Computed values

1. ZrPtS2Se2 [No. 6]: PBE (remark: doubtful: it includes the strain energy of another functional's geometry) formation energy -0.87 eV per atom
2. HgMgSeTe [No. 160]: SevenNet-l3i5+D3(BJ) (machine-learned potential) lowest optical phonon at the zone centre (negative if imaginary) 26.81 cm⁻¹
3. SiGe5N8 [Cc], -0.8% biaxial strain in the (001) plane: HSE06 calculated band gap 4.41 eV
4. AuIn4 intermetallic [No. 12]: PBEsol formation energy -0.06 eV per atom
5. ordered KCl0.75Br0.25 [No. 166], biaxially strained by +2% in the (0001) plane: r2SCAN volume 32.9 Å³ per atom
6. LaY2 intermetallic [No. 187], uniaxial strain ε = +1.2% along [11-20]: PBEsol lattice constant c 17.17 Å, density 5.382 g/cm³, mean distance to the nearest neighbour 3.519 Å, shortest distance from Y to its first shell of neighbours 3.468 Å, longest distance from Y to its first shell of neighbours 3.652 Å, mean transverse strain -0.286 %
7. Ni2CuSn intermetallic [No. 225]: MACE-MPA-0 (machine-learned potential) formation energy -0.14 eV per atom
8. A-type Y2O3 [P-3m1]: rSCAN hole mass (harmonic mean over directions) 0.927 m_e
9. Cd6S3SeTe2 [P3m1], +1.5% uniaxial strain along [11-20]: PBEsol volume 28.4 Å³ per atom
10. cristobalite-type boron phosphate [No. 82]: r2SCAN static dielectric constant 4.8
11. Pt2Zn3 intermetallic [No. 194]: PBEsol bulk modulus 125 GPa
12. ZrSiC2 [P3m1]: PBEsol density 4.516 g/cm³, mean distance to the nearest neighbour 1.979 Å, lattice constant a 3.316 Å, mean distance from the Zr site to its 4 nearest neighbours 2.134 Å